DFT results

Q: What does r²SCAN+rVV10 give for the reaction Ta(NtBu)(NMe2)3 → C10H26N4Ta* + H* (by C-H scission; Ta(NtBu)(NMe2)3 = (tert-butylimido)tris(dimethylamido)tantalum) on Ru(0001) (clean surface) (1.01 nm² surface unit cell) (remark: crowded by its periodic images)?
A: The QTAIM charge of the reacting Ru atom at the transition state is 0.03 e, the QTAIM charge of the reacting C atom at the transition state is 0.22 e and the QTAIM charge of the reacting H atom at the transition state is -0.03 e.